CoAuCuSn3(10-10) surface (P-3m1, #164) (7.0 Å thick film) was studied in r2SCAN+rVV10, where its work function equals 4.37 eV.

Ba4SnP(101) surface (P4/mmm, #123) (4.6 Å thick film) was studied in HSE06 hybrid DFT, where its work function equals 1.95 eV.

Within GAM, ScZrNi2(110) surface (Fm-3m, #225) (4.5 Å thick film) is found to have a work function of 3.34 eV.

Co2Ag(10-11) surface (P-3m1, #164) (4.5 Å thick film) was studied in DFT (PBEsol), where its work function equals 4.89 eV.

Within HSEsol, In2GeSTe2(110) surface (I4mm, #107) (11.8 Å thick film) (remark: doubtful: this k-mesh is coarse for a metal) is found to have a work function of 4.35 eV.

Within DFT (PBEsol), TiTaMoAl(110) surface (P4mm, #99) (11.5 Å thick film) is found to have a work function of 4.83 eV.

A thin (100)-oriented layer of Nb4SiBi2 (ca. 10 Å thick, in the ordered crystal's own setting, outermost Nb sites occupied by V) was studied in DFT (PBEsol), where its work function equals 4.50 eV.

The (010) surface of FeN2 (Pnnm) (11.4 Å film) was studied in TM, where its work function equals 3.78 eV.

The (110) surface of MoPt4 (I4/mmm) (5.8 Å film) was studied in DFT (PBEsol), where its work function equals 5.35 eV.

A thin (100)-oriented layer of TaVMo (ca. 8 Å thick, in the ordered crystal's own setting, outermost V sites occupied by Nb) was studied in rMS-RPBEl, where its work function equals 3.81 eV.

Sc2As(001) surface (P4/nmm, #129) (14.8 Å thick film) was studied in DFT (PBEsol), where its work function equals 2.69 eV.

Within DFT (PBEsol), CoPt3Cu2(110) surface (Pmm2, #25) (4.3 Å thick film) is found to have a work function of 5.44 eV.

Within DFT (PBEsol), L12 Cu3Zn(111) surface (4.2 Å thick film) (remark: doubtful) is found to have a work function of 4.64 eV.

The (110) surface of Pd3CuGa2 (P4/mmm) (6.6 Å film) was studied in DFT-LDA, where its work function equals 4.99 eV.

Within r2SCAN meta-GGA, Co6Cu(001) surface (C2/m, #12) (14.7 Å thick film) is found to have a work function of 4.51 eV.

UPtAl(10-10) surface (P-62m, #189) (5.9 Å thick film) was studied in PBEsol+SOC, where its work function equals 3.08 eV.

A thin (10-10)-oriented layer of Ca3PtAl3Sn2 (ca. 12 Å thick, in the ordered crystal's own setting, outermost Ca sites occupied by Mg) was studied in mBEEF, where its work function equals 4.34 eV.

The (0001) surface of AuAl (P63/mcm) (4.8 Å film) was studied in DFT (PBEsol) (remark: doubtful), where its work function equals 4.70 eV.

Within HSE06 hybrid DFT, YNiSiN(100) surface (P4/nmm, #129) (7.2 Å thick film) is found to have a work function of 3.44 eV.

Within DFT (PBEsol), a thin (100)-oriented layer of ordered Mg0.25Zn0.75O (≈11 Å thick, Zn → Cu substitution at the outermost Zn sites) is found to have a work function of 4.95 eV.

Pd2Au3In2(100) surface (C2/m, #12) (8.6 Å thick film) was studied in vdW-DF3-opt2, where its work function equals 4.88 eV.

Sr2PdGa3(11-20) surface (P-6m2, #187) (8.7 Å thick film) was studied in r2SCAN meta-GGA, where its work function equals 3.34 eV.

AgCu5(110) surface (P4/mmm, #123) (3.7 Å thick film) was studied in BEEF-vdW, where its work function equals 4.80 eV.

Within DFT (PBEsol), WRu3(100) surface (I4/mmm, #139) (9.5 Å thick film) is found to have a work function of 4.83 eV.

Within rev-vdW-DF2, the (0001) surface of IrCo2Al4 (R-3m) (19.4 Å film) is found to have a work function of 4.66 eV.

A thin (101)-oriented layer of Cu2Al5 (≈8 Å thick, Cu → Pt substitution at the outermost Cu sites) was studied in AM05, where its work function equals 4.09 eV.

NbIr2(001) surface (I41/amd, #141) (6.0 Å thick film) was studied in r2SCAN meta-GGA, where its work function equals 4.97 eV.

Within r2SCAN+SOC, the (100) surface of Ta3Pd (Cmmm) (6.9 Å film) is found to have a work function of 4.08 eV.

The (001) surface of Pd4Cu5 (Immm) (10.6 Å film) was studied in DFT (PBEsol), where its work function equals 5.08 eV.

Y5ScAl4(110) surface (P4/mmm, #123) (5.0 Å thick film) was studied in r2SCAN+SOC, where its work function equals 3.00 eV.

Within HSE06 hybrid DFT, a sheet of GeSbTe3 is found to have a work function of 5.05 eV.

La3RuIn(10-10) surface (P63/mmc, #194) (13.0 Å thick film) was studied in HSE06 hybrid DFT, where its work function equals 2.91 eV.